clean wurtzite ZnO(10-10) surface, etch step CHF3(g) → CHF2 (on 1 O) + F (on 2 Zn) (CHF3 breaking its C-F bond), cell area 1.34 nm² by r²SCAN+rVV10 -> scissile F–C bond length in the transition structure 2.16 angstrom, lower limit for the imaginary reaction-coordinate frequency of the activated complex 346 1/cm